DFT results

Task: estimate the r2SCAN+rVV10 result for Cs4OAt2 (I4/mmm).
Answer: energy above hull 39 meV/atom, density 4.89 g/cm³ and formation energy with spin-orbit coupling -1.385 eV/atom